Q: What does PBEsol give for Pb at the Mo position (PbMo) in D019 MoIr$_{3}$ (1 out of 6)?
A: The DOS within ~0.4 eV of E$_{F}$ is 0.544 states/eV per atom.

Q: What does HISS give for Hg substituting for Au in PdAu2In (P4/mmm) (1 in 16)?
A: The DOS within ~0.4 eV of E$_{F}$ is 0.317 states/eV per atom.

Q: What does SCAN+rVV10 give for La3Pt9ZnB2 (P-3m1)?
A: The DOS within ~0.4 eV of E$_{F}$ is 0.215 states/eV per atom.

Task: estimate the HSE06 result for Ni substituting for Co in TaCo2Al (Fm-3m) (1 in 16).
Answer: DOS within ~0.4 eV of E$_{F}$ 0.143 states/eV per atom, spin polarisation near the Fermi level 70.09 %, cell spin magnetic moment 17 μ_B and largest single-site spin moment (m$_{max}$) 1.480 μ_B

Q: What does r2SCAN give for Pd at the Ru position (PdRu) in RuIr$_{3}$ (I4/mmm) (1 out of 8)?
A: The DOS within ~0.4 eV of E$_{F}$ is 0.861 states/eV per atom.

Q: What does r²SCAN+rVV10 give for Ni at the Al position (NiAl) (14-fold site) in LuMn$_{4}$Al$_{8}$ (C2/m) (1 out of 16)?
A: The DOS within ~0.4 eV of E$_{F}$ is 0.666 states/eV per atom.

Q: What does revTPSS give for Mg$_{3}$Zr$_{4}$ (P6$_{3}$/m)?
A: The DOS within ~0.4 eV of E$_{F}$ is 0.882 states/eV per atom.

Task: estimate the PBEsol result for a neutral Sb vacancy (next to 3 Pt and 1 Sb) in IrPt3Sb8 (R-3) (24-atom cell).
Answer: DOS within ~0.4 eV of E$_{F}$ 0.419 states/eV per atom

Task: estimate the r2SCAN result for Re at the Mo position ($\mathrm{Re_{Mo}}$) in V$_{3}$W$_{3}$Mo (P$\bar{1}$) (1 out of 4).
Answer: DOS within ~0.4 eV of E$_{F}$ 0.681 states/eV per atom

Q: What does HSE06+D3(BJ) give for TiS$_{2}$ (titanium disulfide) (P$\bar{3}$m1)?
A: The DOS within ~0.4 eV of E$_{F}$ is 0.031 states/eV per atom.

Task: estimate the optB88-vdW result for TaWSSe$_{3}$ (P$\bar{6}$m2).
Answer: DOS within ~0.4 eV of E$_{F}$ 0.406 states/eV per atom

Q: What does PBEsol+SOC give for Gd at the Y position (GdY) in YTaN$_{2}$ (P6$_{3}$/mmc) (1 out of 8)?
A: The DOS within ~0.4 eV of E$_{F}$ is 0.061 states/eV per atom, the cell spin magnetic moment is 6.966 μ_B, the largest single-site spin moment (m$_{max}$) is 6.665 μ_B and the largest single-atom μ$_{orb}$ (magnitude) is 0.042 μ_B.